{"compound": "vacuum-separated HfO₂ (100) slab containing 6 cation planes and constructed from the nonpolar orthorhombic structure (space group Pbcn)", "system": "top and bottom surfaces each with 2 H₂O added per 30 Å², Miller indices of the 4.9 × 5.7 × 5.2 Å cell", "method": "one-shot HSE06 on r²SCAN+rVV10 orbitals and geometries", "remark": "not checked against measurements", "E_rel w.r.t. monoclinic P21/c bulk and H₂O(g) at 0 K [meV per cation]": 64.3, "E(parent bulk) − E(monoclinic P21/c bulk) [meV per cation]": 65.4}